Simulation summary

YHfSb, (100) film, about 8 Å thick (on the ordered crystal's own axes), with Gd for the outermost Y by DFT (PBEsol) -> DOS near EF (about ±0.2 eV) 1.378 states/eV per atom, electron spin polarization in an energy window around EF -32.90 %, maximum local spin moment 7.149 μ_B
La6GaSn2 in P-62m, no. 189, (10-10) face, 7.1 Å thin film by hybrid DFT (HSE06) -> DOS near EF (about ±0.2 eV) 1.075 states/eV per atom
La3RhAl3Sn2 in P-62m, no. 189, (10-10) face, 12.9 Å thin film by hybrid DFT (HSE06) -> DOS near EF (about ±0.2 eV) 0.435 states/eV per atom
Pd8Sn in I4/mmm, no. 139, (110) face, 11.7 Å thin film by TM -> DOS near EF (about ±0.2 eV) 1.098 states/eV per atom
V2Mo in I4/mmm by mBEEF -> DOS near EF (about ±0.2 eV) 1.198 states/eV per atom, mean carrier speed at the Fermi energy 3.970 10⁵ m/s
Sc2HfP2 in P4/mbm, no. 127, (100) face, 13.8 Å thin film by DFT (r2SCAN) -> DOS near EF (about ±0.2 eV) 0.800 states/eV per atom
Ti4Mo in I4/m, no. 87 by DFT (r2SCAN) -> DOS near EF (about ±0.2 eV) 1.491 states/eV per atom
Ir4Rh3 in I4/mmm, no. 139 by DFT (PBEsol) -> DOS near EF (about ±0.2 eV) 0.985 states/eV per atom
SrNiSi2 in R3m, no. 160, (11-20) face, 9.7 Å thin film by DFT (PBEsol) (remark: doubtful) -> DOS near EF (about ±0.2 eV) 0.502 states/eV per atom
Hf2WTiO8 in Immm, no. 71, (010) face, 10.0 Å thin film by hybrid DFT (HSE06) -> DOS near EF (about ±0.2 eV) 0.107 states/eV per atom, electron spin polarization in an energy window around EF 99.99 %, maximum local spin moment 1.167 μ_B
TaMoN in P4/nmm, no. 129, (101) face, 5.7 Å thin film by DFT (PBEsol) -> DOS near EF (about ±0.2 eV) 0.745 states/eV per atom
LaPt2Zn2 in I4/mmm, (100) surface, 6.0 Å film by hybrid DFT (HSE06) (remark: doubtful) -> DOS near EF (about ±0.2 eV) 0.246 states/eV per atom
Hf2Mo3Ge4 in P2_1/c, no. 14, (010) face, 10.2 Å thin film by r2SCAN+D3(BJ) -> DOS near EF (about ±0.2 eV) 0.504 states/eV per atom
Hf3Mn2Pd in P4/mmm, no. 123 by hybrid DFT (HSE06) -> DOS near EF (about ±0.2 eV) 0.168 states/eV per atom
Nb2Al3 in C2/m, no. 12 by v2-sregTM -> DOS near EF (about ±0.2 eV) 0.463 states/eV per atom
SrAu6Si in R-3m, no. 166, (10-10) face, 3.9 Å thin film by DFT (PBEsol) -> DOS near EF (about ±0.2 eV) 0.267 states/eV per atom